First-principles data

When CdSnMoO6 [P312] is calculated with PBE, the hole effective mass (harmonic mean over directions) is 1.269 m0, the G_VRH is 34.55 GPa, the VRH Young's modulus is 93.23 GPa, the elastic constant C11 is 214.5 GPa and the elastic constant C12 is 123.5 GPa.

We ran PBEsol on cubic SrF2 [Fm-3m] and found that its hole effective mass (harmonic mean over directions) is 2.114 m0 and its ω_max(Γ) of the simulation cell is 350.7 1/cm.

We ran PBEsol on cubic GaB3P4 [P-43m, cubic] (remark: doubtful: the gap is so narrow that the bands may be inverted) and found that its hole effective mass (harmonic mean over directions) is 0.236 m0.

When monoclinic CdZn5Te2SSe3 [Cm, monoclinic] is calculated with PBE, the hole effective mass (harmonic mean over directions) is 0.262 m0.

We ran LDA on an atomically thin sheet of rhombohedral tin hafnium oxide SnHfO3 [R-3, rhombohedral] (2-layer slab) and found that its hole effective mass (harmonic mean over directions) is 0.675 m0.

When cubic Cs2PbGeCl6 [Fm-3m, cubic] is calculated with r²SCAN, the hole effective mass (harmonic mean over directions) is 0.138 m0.

We ran PBEsol on triclinic HfSnGeSiO8 [P-1, triclinic] and found that its hole effective mass (harmonic mean over directions) is 1.550 m0 and its ΔE_mix vs. C2/m Sn2GeSiO8 and C2/m Hf2GeSiO8 is 10.74 meV per atom.

We ran PBEsol on tetragonal scandium tantalum oxide ScTaO4 [I-4m2, tetragonal] and found that its hole effective mass (harmonic mean over directions) is 1.735 m0, its G_VRH is 55.40 GPa, its VRH Young's modulus is 150.5 GPa, its elastic constant C11 is 399.3 GPa and its elastic constant C12 is 102.1 GPa.

When monoclinic Al6As2PSb3 [Cm, monoclinic] is calculated with SCAN, the hole effective mass (harmonic mean over directions) is 0.224 m0.

When triclinic ordered BaSe0.75S1.25 [P1, triclinic] is calculated with WC (remark: doubtful), the hole effective mass (harmonic mean over directions) is 1.261 m0.

We ran PBEsol on monoclinic ordered Ge1.5SnSi0.5N4 [C2, monoclinic] (remark: doubtful) and found that its hole effective mass (harmonic mean over directions) is 1.518 m0.

When an atomically thin sheet of hexagonal BN [P-6m2, hexagonal] (4-layer slab) is calculated with rev-vdW-DF2, the hole effective mass (harmonic mean over directions) is 0.929 m0.

We ran PBE on hexagonal SiO2 [P6222, hexagonal] (remark: doubtful) and found that its hole effective mass (harmonic mean over directions) is 3.038 m0.

When orthorhombic ordered Sn0.75Si0.125Ge0.125O2 [Pmmm, orthorhombic] is calculated with LAK, the hole effective mass (harmonic mean over directions) is 1.495 m0.

We ran rVV10 on an atomically thin sheet of orthorhombic GeS [Pnma, orthorhombic] (3-layer slab) (remark: doubtful) and found that its hole effective mass (harmonic mean over directions) is 2.114 m0.

When an atomically thin sheet of delta-GaSe (2-layer slab) is calculated with GLLB-SC, the hole effective mass (harmonic mean over directions) is 2.687 m0.